Calculated properties

* α-cristobalite SiO2(101) with 4.9 NH2 per nm², N atom (in C6H18N3Sn; bonded to 2 C and Sn; one of 3 alike) of the adsorbed product of the step N-H* + Sn(NMe2)4 → N-Sn(NMe2)3* + HNMe2, coverage 0.61 per nm²: HSE06 ΔSCF on r²SCAN+rVV10 geometries (remark: not checked against measurements; one of several forms of this termination; the surface is metastable, as it has a lower form; the product may have lower forms) N 1s BE shift vs. N bonded to 2 C and Sn in Sn(NMe2)4(g) -0.88 eV